Task: estimate the PBEsol result for the band of the skeletal bend at N bonded to two C and Hf (mixed with the skeletal bend at Hf bonded to three N and two O; bend of OH bonded to Hf and Si; the 3rd highest in wavenumber of 3 such; one mode per cell) at the reacting site after the step O-H* + Hf(NEt2)4 → O-Hf(NEt2)3* + HNEt2 on OH-terminated α-cristobalite SiO2(101) with 4.9 single Si-OH groups per nm² (1.6 nm² surface cell) (remark: such values missed their lab check in r2SCAN+rVV10; the product may have lower forms).
Answer: harmonic frequency 387 cm^-1

Q: What does rev-vdW-DF2 give for the band of the rock of NH2 bonded to Si (mixed with the Si-N stretch of NH2 bonded to Si; the lower in wavenumber of 2 such; 3 modes per cell) at the reacting site before the step N-H* + SiMe3(NMe2) → N-SiMe3* + HNMe2 on amorphous Si3N4 with 4.3 NH2/nm² and 4.3 NH/nm² (1.2 nm² surface cell) (remark: such values missed their lab check in r2SCAN+rVV10; one small patch, and a learned potential made the glass)?
A: The intensity-weighted centroid of the harmonic frequencies is 845 cm^-1.

Task: estimate the r2SCAN+rVV10 result for the band of the bend of OH bonded to In and Zr (the 3rd highest in wavenumber of 3 such; one mode per cell) at the reacting site after the step O-ZrCl3* + H2O → O-ZrCl2(OH)* + HCl (earlier: ZrCl4 binds at O-H and loses Cl as HCl) on amorphous InGaZnO4 with 6.9 OH per nm² (1.2 nm² cell) (remark: such values missed their lab check in r2SCAN+rVV10; one small patch, and a learned potential made the glass; other bonds also changed, which the equation doesn't show; the product may have lower forms).
Answer: harmonic frequency 788 cm^-1 and ν̃_harm with H replaced by ²H 617 cm^-1

Q: What does r²SCAN give for Zn on Ga's site next to interstitial Be in wurtzite GaN (P63mc) (charge +1, Cs symmetry, local vibrational mode: the 2nd highest of 7) (remark: may lie within the host's longitudinal optical band)?
A: The harmonic vibrational frequency is 782 cm^-1.

Q: What does r2SCAN+rVV10 give for the band of the Hf-N stretch of NH bonded to three Hf (mixed with the bend of NH bonded to three Hf; the higher in wavenumber of 2 such; one mode per cell) at the reacting site after the step N-H* + HfCl4 → N-HfCl3* + HCl on monoclinic HfO2(001) after amination, bearing bridging NH2 at 3.8 nm⁻² and bridging OH at 3.8 nm⁻² (1.1 nm² surface cell) (remark: such values missed their lab check in r2SCAN+rVV10; the product may have lower forms)?
A: The harmonic frequency is 661 cm^-1.

Q: What does PBEsol give for the band of the bend of SiH bonded to three Si (8 modes per cell) beside the reacting site before the step SiCl4(g) → SiCl3* + Cl* (at two bonded surface atoms (bare Si and bare Si)) on Si(110) covered with hydrogen except at the reacting site (1.3 nm² surface cell)?
A: The intensity-weighted centroid of the harmonic frequencies is 589 cm^-1.

Task: estimate the r2SCAN+rVV10 result for the band of the C-C stretch of CH bonded to two C and Ru (mixed with the bend of CH bonded to two C and Ru; the 2nd highest in wavenumber of 4 such; 2 modes per cell) at the reacting site after the step RuCp2 → Ru(C5H5)* + C5H5* on Ru(0001) + 1/4 ML O (hcp hollows, 2×2) (1.0 nm² surface cell) (remark: such values missed their lab check in r2SCAN+rVV10; the product may have lower forms).
Answer: intensity-weighted centroid of the harmonic frequencies 1318 cm^-1 and ν̃_harm with H replaced by ²H 1267 cm^-1

Task: estimate the HSE06 result for the phosphorus–boron complex (P(Ge)–B(Ge)) in diamond-cubic Ge (at the measured lattice, charge 0, C3v symmetry, local vibrational mode: the highest of 4, 2-fold degenerate).
Answer: harmonic wavenumber for a supercell of 64 lattice sites with single-k-point sampling 548 cm^-1